{"formula": "orthorhombic Sc₂TiPt₃(110) slab", "sg": "Immm", "xc": "DFT (r2SCAN)", "workfunction [eV]": 3.80}
{"formula": "tetragonal Sc₄Zn(103) slab", "sg": "I4/mmm", "xc": "DFT-PBEsol", "workfunction [eV]": 3.61}
{"formula": "tetragonal Ta₃Nb₂(110) slab", "sg": "I4/mmm", "xc": "DFT (r2SCAN)", "workfunction [eV]": 4.71}
{"formula": "tetragonal YMn₂Ge₂(103) slab", "sg": "I4/mmm", "xc": "DFT (r2SCAN)", "workfunction [eV]": 3.92}
{"formula": "NiRh3", "sg": "P63/mmc", "case": "(30-31) surface", "xc": "DFT (r2SCAN)", "workfunction [eV]": 4.90}
{"formula": "Sm2RhCu", "sg": "P21/m", "case": "(101) surface", "xc": "DFT (r2SCAN)", "workfunction [eV]": 2.87}
{"formula": "monoclinic Sc₃AsTe(100) slab", "sg": "P2₁/m", "xc": "r2SCAN+rVV10", "workfunction [eV]": 2.79}
{"formula": "Ru3Si7", "sg": "Im-3m", "case": "(111) surface", "xc": "DFT-PBEsol", "workfunction [eV]": 4.81}
{"formula": "ScTiO", "sg": "P4/nmm", "case": "(001) surface", "xc": "DFT (r2SCAN)", "workfunction [eV]": 1.59}
{"formula": "tetragonal NiAl₂(101) slab", "sg": "I4/mmm", "case": "no spin", "xc": "DFT (r2SCAN)", "workfunction [eV]": 4.45}
{"formula": "TmTaB4", "sg": "Pbam", "case": "(041) surface", "xc": "DFT (r2SCAN)", "workfunction [eV]": 4.00}
{"formula": "tetragonal VCr₈(211) slab", "sg": "I4/mmm", "xc": "DFT (r2SCAN)", "workfunction [eV]": 4.01}
{"formula": "ZrTi2Sb", "sg": "Cmcm", "case": "(101) surface", "xc": "DFT (r2SCAN)", "workfunction [eV]": 3.61}
{"formula": "Sc3Fe7B2", "sg": "R-3m", "case": "(01-18) surface", "xc": "DFT (r2SCAN)", "workfunction [eV]": 3.89}
{"formula": "tetragonal Hf₂CuGe₂(110) slab", "sg": "P4/mbm", "xc": "DFT (r2SCAN)", "workfunction [eV]": 4.03}
{"formula": "tetragonal NaIn₂Ga(212) slab", "sg": "P4/mmm", "xc": "DFT-PBEsol", "workfunction [eV]": 3.58}
{"formula": "Ti6C5", "sg": "C2/m", "case": "(131) surface", "xc": "DFT (r2SCAN)", "workfunction [eV]": 3.95}
{"formula": "LiTi3O6", "sg": "C2/m", "case": "(20-3) surface", "xc": "DFT (r2SCAN)", "workfunction [eV]": 3.59}
{"formula": "tetragonal Ga₂PbTe(100) slab", "sg": "I-42d", "xc": "r2SCAN+rVV10", "workfunction [eV]": 4.19}
{"formula": "tetragonal Zr₃Os(110) slab", "sg": "I-42m", "xc": "DFT (r2SCAN)", "workfunction [eV]": 3.56}
{"formula": "orthorhombic MnFe₄(010) slab", "sg": "Fmmm", "xc": "DFT (r2SCAN)", "workfunction [eV]": 4.51}
{"formula": "hexagonal SrPd₆Sn₄(11-20) slab", "sg": "P-6m2", "xc": "r2SCAN+rVV10", "workfunction [eV]": 4.08}
{"formula": "rhombohedral Sc₂N(0001) slab", "sg": "R-3m", "xc": "r2SCAN+rVV10", "workfunction [eV]": 4.37}
{"formula": "triclinic Pd₁₃Ge₂(11-2) slab", "sg": "P-1", "xc": "DFT (r2SCAN)", "workfunction [eV]": 5.03}